DFT results

[r2SCAN meta-GGA] copper (Cu) [Fm-3m], (111) cleavage through a layer of substitutional Mn on Cu sites, 6.03 Mn per nm² or 1 per 3 primitive cells of the plane, neutral cell, cut between atomic planes 2.06 Å apart, with Mn in the crystal before cleaving: Bader charge on Mn = 0.68 e, closest Mn-Cu contact = 2.527 Å, μ(Mn) = 3.72 μB, sheet-normal dilatation = 0.11 Å